[SCAN] rhombohedral CoNi3Si8 in R-3m: volume = 12.7 Å³ per atom
[PBE+rVV10L] tetragonal MgLa2O4 in I4/mmm, +2.4% uniaxial strain along [110]: mean electron mass = 0.58 electron masses
[PET-MAD-S 1.6 (machine-learned potential)] trigonal ordered Cd0.5Hg0.5S in P3m1, -1% uniaxial strain along [0001]: volume = 25.7 Å³ per atom
[HSE06 hybrid DFT] Sn3MgO4, sheet, +0.75% biaxial strain in its plane: calculated band gap = 3.47 eV
[Vashishta (force field)] coesite (silicon(IV) oxide), -4.5% biaxial strain in the (001) plane, other dimensions held: energy relative to the unstrained cell = 17.27 meV/atom, mean in-plane stress, positive in tension = -5.649 GPa
[DFT (PBEsol)] monoclinic TiV2NbO8 in Pm, +1.5% uniaxial strain along [001]: net moment = 0.21 μB per atom
[DFT (PBEsol)] Zn2GaAl3O8 in Cm, +3% uniaxial strain along [010]: volume = 10.1 Å³ per atom
[rVV10] hexagonal GST-124: lowest optical phonon at the zone centre (negative if imaginary) = -28.84 cm⁻¹
[LAK] hexagonal IrPd3 in P-6m2: density of states at the Fermi level = 1.669 states/eV per atom
[RPBE] HfWO4 in P4/mmm, +1% biaxial strain in the (110) plane: volume = 10.8 Å³ per atom
[DFT (PBEsol)] Sr2HfMnO6 in P4/mmm, +1.5% uniaxial strain along [100] (remark: not the ground state): largest spin moment on one atom = 2.692 μB, energy relative to the unstrained cell = 2.531 meV/atom, uniaxial stress, positive in tension = 4.370 GPa
[optB88-vdW] tetragonal AgIn2Sn2 in I4/mmm: energy of formation = 0.04 eV per atom
[DFT (PBEsol)] monoclinic ordered InGa0.5Al0.5O3 in Cm, -3.6% biaxial strain in the (100) plane, other dimensions held: mean in-plane stress, positive in tension = -13.95 GPa
[SevenNet-0 (machine-learned potential)] MgZn2O3 in P-3m1, +4.5% biaxial strain in the (0001) plane: volume = 10.5 Å³ per atom
[SevenNet-l3i5 (machine-learned potential)] tetragonal Nb2AlCN2 in I4mm: volume = 10.5 Å³ per atom
[DFT (PBE)] rhombohedral ordered Zr0.75Hf0.25Se2 in R-3m: calculated band gap = 0.00 eV